DFT results

Co₂PtNi₂Al₅ [P4mm] by AM05+SOC => electronic density of states near the Fermi level (within about 0.2 eV) 0.519 states/eV per atom